Calculated properties

With r2SCAN, we obtain for Li2Mg3Sn2 (Ibam, No. 72) a calculated density of 3.44 g/cm³, a ΔE vs. competing phases of 18 meV/atom, a cohesive energy (E_coh) of 2.44 eV per atom and a Fermi-level density of states of 0.053 per eV per atom. With PBE, we obtain for MnRu2Te (Fm-3m) a calculated density of 10.32 g/cm³, a ΔE vs. competing phases of 273 meV/atom, a cohesive energy (E_coh) of 4.81 eV per atom and a Fermi-level density of states of 0.49 per eV per atom. With HSEsol, we obtain for AgSnSe2 (I41/amd) a calculated density of 7.18 g/cm³ and a ΔE vs. competing phases of 35 meV/atom. Experimentally, AgSnSe2 (cubic, Fm-3m) has a density of 6.98 g/cm³ (X-ray density). Calculations on 2H-AuAlO2 (P63/mmc) with r²SCAN+rVV10 yield a calculated density of 9.64 g/cm³, a ΔE vs. competing phases of 19 meV/atom and a cohesive energy (E_coh) of 5.44 eV per atom. With r2SCAN, we obtain for TmAlCO (P6_3mc, No. 186) a calculated density of 7.23 g/cm³ and a ΔE vs. competing phases of 14 meV/atom. With PBE, we obtain for ThCo (Cmcm, No. 63) a calculated density of 11.67 g/cm³, a ΔE vs. competing phases of -104 meV/atom, a cohesive energy (E_coh) of 6.00 eV per atom and a Fermi-level density of states of 0.70 per eV per atom. Calculations on Fe2HfN3 (P-3m1, No. 164) with r2SCAN yield a calculated density of 7.79 g/cm³, a cohesive energy (E_coh) of 5.69 eV per atom and a Fermi-level density of states of 0.171 per eV per atom. With PBE, we obtain for Ba2CoN2 (I4/mmm, No. 139) a calculated density of 5.59 g/cm³, a cohesive energy (E_coh) of 4.28 eV per atom and a Fermi-level density of states of 0.55 per eV per atom. Calculations on Sr2TiMoO6 (I4/m, No. 87) with r²SCAN+U yield a calculated density of 5.57 g/cm³. Calculations on Rb2SeS4 (C2/m) with r²SCAN+rVV10 yield a calculated density of 3.29 g/cm³, a ΔE vs. competing phases of 21 meV/atom and a cohesive energy (E_coh) of 3.09 eV per atom. Calculations on Li14N5 (C2, No. 5) with r2SCAN yield a calculated density of 1.27 g/cm³, a ΔE vs. competing phases of 44 meV/atom, a cohesive energy (E_coh) of 2.82 eV per atom and a Fermi-level density of states of 0.24 per eV per atom. Calculations on NaCo3H6 (C2/m, No. 12) with r2SCAN yield a calculated density of 3.72 g/cm³, a ΔE vs. competing phases of 31 meV/atom, a cohesive energy (E_coh) of 3.00 eV per atom and a Fermi-level density of states of 0.08 per eV per atom. Calculations on Rh3SnB (Pm-3m, No. 221) with PBE yield a calculated density of 10.24 g/cm³, a ΔE vs. competing phases of 7 meV/atom, a cohesive energy (E_coh) of 5.70 eV per atom and a Fermi-level density of states of 0.32 per eV per atom. Calculations on CdVO3 (Pnma) with r²SCAN+rVV10 yield a calculated density of 5.31 g/cm³, a ΔE vs. competing phases of 1 meV/atom and a cohesive energy (E_coh) of 5.12 eV per atom. With rev-vdW-DF2, we obtain for Ti3As2Te2 (R-3m, No. 166) a calculated density of 6.14 g/cm³ and a Fermi-level density of states of 0.56 per eV per atom. With r²SCAN+rVV10, we obtain for KNa2Au3Te3 (R-3c, No. 167) a calculated density of 7.12 g/cm³, a ΔE vs. competing phases of 25 meV/atom, a cohesive energy (E_coh) of 3.07 eV per atom and a Fermi-level density of states of 0.02 per eV per atom.